Within r2SCAN+rVV10 with HSE06 band edges, 1L-TiNBr/1L-ZrNBr is found to have a conduction band lineup (TiNBr measured from ZrNBr) of -0.929 eV.